First-principles data

Calculations on monoclinic FeNa3O17Ti7 (space group Cm) with r²SCAN yield a largest spin moment on one atom of 4.120 μB.
Calculations on tetragonal CoFe2Mn2Ni3 (space group P4mm) with r²SCAN yield a calculated band gap of 0.00 eV.
Calculations on Li6AsPO8 (space group P23) with GGA-PBEsol yield a mean electron mass of 0.62 electron masses.
With GGA-PBEsol, we obtain for Pb3ZrSn2O9 (space group P4/mmm) a hole mass (harmonic mean over directions) of 1.645 m_e.
With GGA-PBE, we obtain for tetragonal Cu5Mg2 (space group I4/mmm) a lattice constant a of 3.068 Å, a lattice constant c of 20.89 Å, a density of 6.187 g/cm³, a mean distance to the nearest neighbour of 2.604 Å, a shortest distance from Mg to its first shell of neighbours of 2.715 Å and a longest distance from Mg to its first shell of neighbours of 3.289 Å.
Calculations on orthorhombic Au3Co3Sn2 (space group Amm2) (uniaxial [100] strain of -3%) with GGA-PBEsol yield a density of states within about 0.2 eV of the Fermi level of 1.108 states/eV per atom, a spin polarisation near the Fermi level of -61.87 % and a largest spin moment on one atom of 1.572 μB.
Calculations on hexagonal HfN (hafnium nitride) (space group P63/mmc) (at p = 15 GPa) with GGA-PBE yield a density of states within about 0.2 eV of the Fermi level of 0.241 states/eV per atom.
Calculations on rhombohedral Ca3LaO12Ta3 (space group R3m) with GGA-PBEsol yield a mean electron mass of 0.74 electron masses.
Calculations on CdZnSi2O6 (space group R3) with PW91 yield a calculated smallest direct gap of 3.208 eV.
Calculations on monoclinic Mo3N4W (space group C2/m) (biaxial ε_∥ = +1.5%, (001) plane) with PET-OMAD-S (machine-learned potential) yield a volume of 10.0 Å³ per atom.
Calculations on monoclinic Ge3PdPt3Si (space group Pm) (biaxial ε_∥ = -1.6%, (010) plane) with PBE+rVV10L yield a calculated band gap of 0.00 eV.
Calculations on monoclinic Pt5S4 (space group P21/c) with GFN1-xTB (tight binding) yield a density of states within about 0.4 eV of the Fermi level of 0.437 states/eV per atom, a shear modulus (Hill average) of 41.09 GPa, a Young's modulus (Hill average) of 111.8 GPa, a Poisson's ratio (Hill average) of 0.360, a longitudinal speed of sound in a polycrystal of 4.105 km/s and a transverse speed of sound in a polycrystal of 1.919 km/s.